Calculated properties

zinc-blende silicon carbide, Cu substitutional on Si, 3C polytype, charge -2, spin 1/2, about C1 symmetry, nucleus: C with 4 Si at 1.87 to 1.91 Å, 4.76 Å from the atom with the most spin, the lower in isotropic coupling's size of 2 such by r²SCAN on HSE06 geometries -> net spin on the atom (in its Voronoi cell) 0.018 electrons
monoclinic HfO2 (P21/c), Ba on Hf's site, charge -1, spin 1/2, about C1 symmetry, nucleus: Hf with 7 O at 2.00 to 2.75 Å, 2.75 Å from the atom with the most spin by r²SCAN on HSE06 geometries (remark: this charge is never the stable one) -> net spin on the atom (in its Voronoi cell) -0.009 electrons